c-In$_2$O$_3$, molybdenum-on-indium substitution (Mo$_\text{In}$), charge +1, spin 1, on the In site with 6 O at a mean 2.19 Å, about C2 symmetry, nucleus: In with 6 O at 2.13 to 2.28 Å, 3.85 Å from the atom with the most spin, mean of 2 alike by PBEsol on HSE06 geometries (remark: rough, as it's sensitive to the k-mesh; the isotropic part lacks core polarization) => isotropic ¹¹⁵In hyperfine coupling a 15.2 MHz, axial ¹¹⁵In hyperfine coupling b (A∥ = a + 2b) 0.79 MHz